Computed values

ZnPb₄S₂Te₃ in #160 by PET-OMat-S (machine-learned potential) (remark: without LO-TO splitting) -> highest zone-center phonon frequency 259 cm-1
Mo-Al compound MoAl₃ in #194, on the lattice of TiAl3 by hybrid DFT (HSE06) -> density of states within about 0.2 eV of the Fermi level 0.640 states/eV per atom
ordered GaP₀.₈Sb₀.₂ in #8 by DFT-PBEsol -> formation energy -0.32 eV/atom
potassium silver zirconium fluoride KAgZrF₆ in #149, at 5 GPa by DFT-PBEsol -> lowest optical phonon at the zone centre (negative if imaginary) -67.77 cm⁻¹, mean electronic relative permittivity 2.394, long-wavelength refractive index (mean over directions) 1.547, birefringence (extraordinary less ordinary index) -0.085
Ba-Sr-Ca-Ag compound Ba₂SrCaAg in #123 by hybrid DFT (HSE06) (remark: doubtful: it includes the strain energy of another functional's geometry) -> formation energy -0.06 eV/atom
strontium calcium lead sulfide Sr₃Ca₃PbS₈ in #166 by DFT-PBEsol (remark: without LO-TO splitting) -> highest zone-center phonon frequency 262 cm-1
VInSbF₆ in #143 by rVV10 -> lowest optical phonon at the zone centre (negative if imaginary) 78.62 cm⁻¹
calcium strontium hafnium oxide Ca₂SrHf₂O₇ in #139 by DFT-PBEsol -> volume 13.9 Å³/atom
zinc indium germanide ZnInGe₃ in #8 by hybrid DFT (HSE06) -> formation energy 0.23 eV/atom
scandium indium aluminum oxide ScInAl₂O₆ in #164 by hybrid DFT (HSE06) -> lattice constant a 3.235 Å, lattice constant c 11.66 Å, density 4.867 g/cm³, mean distance to the nearest neighbour 1.921 Å
MgTi2Zn in P4mm by DFT (r2SCAN) (remark: doubtful) -> phonon-limited resistivity at 300 K 59.1 μΩ cm
cesium lanthanum indium iodide CsLaIn₂I₆ in #146, -0.8% biaxial strain in the (0001) plane by DFT-PBEsol -> volume 48.0 Å³/atom